Simulation summary

When stannite Cu₂GeSe₄Zn (+1.5% (110) biaxial strain) is calculated with PET-OMat-S (machine-learned potential), the energy relative to the unstrained cell is 3.566 meV/atom and the mean in-plane stress, positive in tension is 1.661 GPa.
When Fe₂InSi (P4/mmm, no. 123) is calculated with WC, the volume is 13 Å³/atom.
We ran LAK on GaNiW₆ (Pm3̄, no. 200) (+3.6% (110) biaxial strain) and found that its density of states within about 0.2 eV of the Fermi level is 0.568 states/eV per atom.
We ran LAK on CoNi3Al4 (Pmmm) (+2% biaxial strain in the (100) plane) and found that its density of states within about 0.2 eV of the Fermi level is 0.439 states/eV per atom.
When C₁₇H₂₂B₁₀ (P1̄, no. 2) (pressure: 1 GPa) is calculated with rVV10 (remark: without LO-TO splitting), the top optical phonon is 3159 cm-1.
We ran DFT-r2SCAN on InKS₂ (Pna2₁, no. 33) and found that its onset of strong absorption (10 per μm) is 3.399 eV, its reflectance at 589 nm is 15.43 %, its refractive index at 589 nm is 2.294, its extinction coefficient at 589 nm is 0.000, its refractive index at 193 nm is 2.082 and its extinction coefficient at 193 nm is 1.573.
We ran r²SCAN+rVV10 on Fe5Si (C2/m) (spins ferromagnetic) (remark: doubtful: it includes the strain energy of another functional's geometry) and found that its energy of formation is -0.1 eV/atom.
We ran GAM on AlIn₂N₂P (P3m1, no. 156) and found that its energy of formation is 0.2 eV/atom.
When AlBa₂GeP (P2₁/m, no. 11) is calculated with DFT-r2SCAN, the mean distance from the Ge site to its 2 nearest neighbours is 2.557 Å.
We ran DFT (LDA) on AgCr₃O₈ (C2/m, no. 12) and found that its net moment is 0.2 μB/atom.
When B₆P (R3̄m, no. 166) is calculated with DFT-r2SCAN, the energy of formation is -0.3 eV/atom. In the lab, it shows a formation enthalpy of -129.7 kJ/mol (298 K, from white phosphorus; uncertainty up to 25 kcal/mol; assumed Debye temperature used, vapour equilibrium).
When CH₄N₂Se (P4̄2₁m, no. 113) ((001) plane strained biaxially by +3%, remaining dimensions unchanged) is calculated with HSE06+BSE, the binding energy of the lowest direct exciton is 2.379 eV and the energy of the lowest bright exciton is 3.329 eV.